Compound  Case  Method  Remark  Result
Sb_5 cluster on graphene  lowest form found, unreacted with the surface  rev-vdW-DF2  the same calculation in r2SCAN+rVV10 missed its lab check  binding energy per atom against isolated adatoms (positive if bound) 2.20 eV; energy to detach one atom as an isolated adatom 1.56 eV; binding energy per atom against free atoms (positive if bound) 2.38 eV; energy to split into adsorbed clusters of 3 and 2 atoms 2.10 eV
bare SrO-terminated tetragonal SrTiO$_3$(001)  etch step *OH + *OH → *O + H2O(g) (H2O forming from OH and a neighbouring OH; once the site has reacted with 2 HCl), 1.21 nm² cell  r2SCAN+rVV10  not checked against measurements; a higher saddle may lie on the way; the initial surface may have a lower form; the saddle covers only a later part of the step  activation barrier 0.44 eV; overall barrier (largest rise from any state to a later one, desorption included) 1.54 eV
nitrogen adatom layer on the CoSi(100) surface exposing both cobalt and silicon  1.17 nm² cell  r2SCAN+rVV10//rev-vdW-DF2  not checked against measurements; the surface itself rearranges; at best metastable in rev-vdW-DF2; lies above a mixture of thinner and denser layers in rev-vdW-DF2; the energy of spin polarization is rev-vdW-DF2's; may be far too high, as forms that rebuild the surface were set aside; the slab's lower magnetic state isn't used  mean formation energy per adsorbate (10.2 per nm², against N2(g)) 0.04 eV; mean formation energy per adsorbate (11.9 per nm², against N2(g)) 0.01 eV
bare Ru(0001)  reaction Hf(NMe2)4 → Hf(NMe2)3* + NMe2* (Hf(NMe2)4 = tetrakis(dimethylamido)hafnium) at a full inhibitor layer of trimethylamine (bound by NMe3 → C3H8N* + ½ H2; 3.2 per nm²), less one molecule per cell,, 1.57 nm² cell  optB88-vdW//r2SCAN+rVV10  not checked against measurements; from a constrained structure, not a true saddle; the inhibitors move aside, over an unknown barrier  transition-state energy (relative to the separated reactants) -0.32 eV; activation barrier (from the adsorbed state) 0.86 eV; shift of the transition-state energy by the inhibitor (inhibited less uninhibited surface, each at its best site) 2.24 eV
clean Cu(111)  ordered monolayer of the thiol C4H10S (R-SH → RS* + ½ H2, R = butyl)  r2SCAN+rVV10 on rev-vdW-DF2 geometries  this kind of calculation missed its lab check; without the metal adatoms that real thiolates bind  packing density with the lowest energy per molecule (out of 3.64, 4.55 and 5.21) 3.64 molecules/nm²
5-coordinated surface site of ScF$_3$ (100)  reaction ScCl* + 2 F* → Sc vacancy + ScF2Cl(g) at a top Sc atom (originally bonded to 5 F), 1.62 nm² cell  RPBE//r2SCAN+rVV10  not checked against measurements; the vacancy's form may be peculiar to r2SCAN+rVV10  desorption energy of the etch product 4.45 eV
elementary step Al(C$_2$H$_5$)Br$_2$* + * → Al(C$_2$H$_5$)Br* + Br* on Al$_3$Ti(110) with Al termination  -  rev-vdW-DF2  this method missed its lab check; the top lies below the separated reactants or products  activation barrier from the adsorbed reactant 0.10 eV; energy of the transition state relative to the gas-phase reactant -1.83 eV
reaction Al(CH3)(Cp)* → Al(CH3)* + (Cp)* on Al/Sc-terminated Al3Sc(111)  -  r2SCAN+rVV10//rev-vdW-DF2  the same calculation in rev-vdW-DF2 missed its lab check  activation barrier from the adsorbed reactant 0.12 eV
atomic F adsorbed on Si(111), with one CH3 on each top Si atom  coverage 0.87 per nm²  ωB97M-V//r2SCAN+rVV10  not checked against measurements; a bond of the surface opens  adsorption energy (negative if bound) -2.78 eV; adsorption energy (against half a free F2 molecule) -1.97 eV
the reaction Zr(CH2)(CH3)* → Zr(CH3)* + CH2* on Si-terminated ZrSi2(021) (axes c < a < b)  -  harmonic transition-state theory on r2SCAN+rVV10//rev-vdW-DF2  the same calculation in rev-vdW-DF2 missed its lab check on barriers; the barrier may be too low, as DFT didn't follow the whole path  log10 of the forward rate constant in s⁻¹ (200 °C) -0.9; log10 of the forward rate constant in s⁻¹ (300 °C) 1.5; log10 of the forward rate constant in s⁻¹ (400 °C) 3.2; log10 of the backward rate constant in s⁻¹ (300 °C, per site at unit coverages) 4.3
the gas-phase dissociation iPrNH2 → (CH3)2CNH2 + H  parent molecule: isopropylamine  CCSD(T)//ωB97X-D3(BJ)  not checked against measurements  bond dissociation energy at 0 K 3.86 eV
adsorbed layer of NO on Al-terminated Al$_3$Ta(110)  1.4 nm² cell  r2SCAN+rVV10//rev-vdW-DF2  not checked against measurements; the surface itself rearranges; at best metastable in rev-vdW-DF2  mean adsorption energy per adsorbate (negative if bound) (5.7 per nm²) -2.44 eV